Computed values

* a-InGaZnO4 cooled at a rate of 3 × 10¹² K/s, O atom (neighbours Ga at 1.95 Å (which has 5 O), Zn at 2.04 Å (4 O), In at 2.25 Å (5 O), In at 2.42 Å (6 O); 2.68 Å from the defect) at an O vacancy (charge +1; the missing O was bonded to 3 In and 1 Zn; nearest metals In at 2.1 Å, Zn at 2.2 Å, In at 2.6 Å, In at 3.1 Å and In at 3.3 Å): r²SCAN (remark: not checked against measurements; a learned potential made the glass; it may ionize in a larger cell; this form is never the stable one in HSE06) ¹⁷O Fermi contact term -88.0 MHz, principal ¹⁷O HFCC (smallest in magnitude) -82.0 MHz, intermediate-magnitude principal component of the oxygen-17 hyperfine interaction -83.0 MHz, principal value of A(¹⁷O) with the largest magnitude -99.0 MHz